Calculated properties

We ran DFT-r2SCAN on an O atom (bonded to 1 Ga and 2 Zn; 2.93 Å from the defect) at an O vacancy (charge 0; the missing O was bonded to 2 In, 1 Ga and 1 Zn; nearest metals Ga at 1.6 Å, In at 1.9 Å, Zn at 2.3 Å, In at 2.7 Å and Ga at 3.0 Å) in amorphous In-Ga-Zn oxide (In:Ga:Zn = 1:1:2) (remark: such values missed their lab check; a learned potential made the glass; includes a lasting rearrangement of the glass) and found that its electric quadrupole coupling constant C_Q of the O-17 nucleus is 4.72 MHz and its EFG asymmetry parameter η is 0.58. We ran HSE06 on r²SCAN geometries on an O atom (bonded to 5 Zn; to 4 Zn without the defect; 3.12 Å from the defect) at an O vacancy (charge 0; the missing O was bonded to 1 Ga and 2 Zn; nearest metals Zn at 1.3 Å, Ga at 1.6 Å, Ga at 2.8 Å, Zn at 2.9 Å and Zn at 3.4 Å) in a-InGaZnO (In:Ga:Zn = 1:3:6) (remark: such values missed their lab check; a learned potential made the glass) and found that its electric quadrupole coupling constant C_Q of the O-17 nucleus is 1.19 MHz.